Task: estimate the RPBE//rev-vdW-DF2 result for the reaction MoCl3* → MoCl2* + Cl* on Mo(111).
Answer: activation barrier from the adsorbed reactant 0.18 eV